Simulation summary

Q: What does rev-vdW-DF2 give for an adlayer of CHC on Al/Cu-terminated θ-CuAl2(101) (1.41 nm² cell) (remark: the surface itself rearranges; lies above a mixture of thinner and denser layers in rev-vdW-DF2)?
A: The surface work function at 7.1 adsorbates/nm² is 3.83 eV, the Bader net charge per adsorbed species (mean) at 7.1/nm² is -2.03 e, the surface work function at 9.9 adsorbates/nm² is 3.39 eV and the Bader net charge per adsorbed species (mean) at 9.9/nm² is -1.61 e.